Calculated properties

Task: estimate the PBE result for trigonal ordered Ga₀.₅Al₀.₅P [P3m1] (under uniaxial strain of -1.6% in the [0001] direction).
Answer: lattice constant a 3.895 Å, lattice constant c 6.279 Å, density 3.193 g/cm³, mean distance to the nearest neighbour 2.370 Å, shortest distance from P to its first shell of neighbours 2.369 Å and longest distance from P to its first shell of neighbours 2.381 Å

Task: estimate the PBEsol result for orthorhombic ordered PbZr₀.₅Ti₀.₅O₃ [Pmm2].
Answer: lattice constant a 4.012 Å, lattice constant b 7.941 Å, lattice constant c 4.264 Å, density 7.940 g/cm³, mean distance to the nearest neighbour 2.036 Å and shortest distance from Pb to another atom 2.475 Å

Q: What does r²SCAN give for monoclinic C3 Si5 [Pm]?
A: The lattice constant a is 5.733 Å, the lattice constant b is 3.176 Å, the lattice constant c is 5.891 Å, the density is 2.883 g/cm³, the mean distance to the nearest neighbour is 1.842 Å and the β of the conventional cell is 108.7 °.

Q: What does PBE give for SnSi5C6 [P3m1]?
A: The lattice constant a is 3.177 Å, the lattice constant c is 15.68 Å, the density is 4.014 g/cm³ and the mean distance to the nearest neighbour is 1.908 Å.

Q: What does PBE+D3(BJ) give for NbMoSe2S2 [P3m1] (P3m1 order with 10% unlike pairs)?
A: The lattice constant a is 3.286 Å, the lattice constant c is 12.30 Å, the density is 5.929 g/cm³ and the mean distance to the nearest neighbour is 2.475 Å.

Task: estimate the PBE+D3(BJ) result for trigonal Hf3 S2 Se8 V2 [P3m1] (under uniaxial strain of +1.6% in the [11̄00] direction).
Answer: lattice constant a 3.607 Å, lattice constant c 29.23 Å, density 6.789 g/cm³, mean distance to the nearest neighbour 2.563 Å, shortest distance from V to its first shell of neighbours 2.400 Å and longest distance from V to its first shell of neighbours 2.567 Å

Task: estimate the PBE+D3(BJ) result for trigonal Hf3 S4 Se2 [P3̄m1].
Answer: lattice constant a 3.642 Å, lattice constant c 17.56 Å, density 6.762 g/cm³, mean distance to the nearest neighbour 2.584 Å, shortest distance from Se to its first shell of neighbours 2.653 Å and longest distance from Se to its first shell of neighbours 2.653 Å

Task: estimate the PBEsol result for monoclinic Bi4 I1 O4 P1 [C2/m].
Answer: lattice constant a 12.70 Å, lattice constant b 3.857 Å, lattice constant c 8.153 Å, density 9.120 g/cm³, mean distance to the nearest neighbour 2.414 Å and β of the conventional cell 105.3 °

Task: estimate the r²SCAN result for monoclinic ordered InP₀.₈As₀.₂ [Cm].
Answer: lattice constant a 13.94 Å, lattice constant b 4.205 Å, lattice constant c 10.30 Å, density 4.885 g/cm³, mean distance to the nearest neighbour 2.565 Å and β of the conventional cell 119.5 °

Q: What does PBE give for monoclinic Ge2 Ni3 Pt1 Si2 [Pm] (-0.5% (001) biaxial strain)?
A: The lattice constant a is 5.364 Å, the lattice constant b is 3.476 Å, the lattice constant c is 5.898 Å, the density is 8.647 g/cm³, the mean distance to the nearest neighbour is 2.352 Å and the shortest distance from Si to its first shell of neighbours is 2.258 Å.

Q: What does PBEsol give for cubic ordered Cs₀.₇₅Rb₀.₂₅ [Fm3̄m] (-2% (111) biaxial strain)?
A: The lattice constant a is 11.64 Å, the density is 2.041 g/cm³, the mean distance to the nearest neighbour is 5.005 Å, the shortest distance from Cs to its first shell of neighbours is 5.004 Å, the longest distance from Cs to its first shell of neighbours is 5.146 Å and the strain normal to the (111) plane is 0.903 %.

Task: estimate the rev-vdW-DF2 result for hexagonal Mo1 Re1 Se4 [P6̄m2] (P = 3 GPa).
Answer: lattice constant a 3.250 Å, lattice constant c 12.53 Å, density 8.661 g/cm³, mean distance to the nearest neighbour 2.528 Å, shortest distance from Se to its first shell of neighbours 2.527 Å and longest distance from Se to its first shell of neighbours 2.530 Å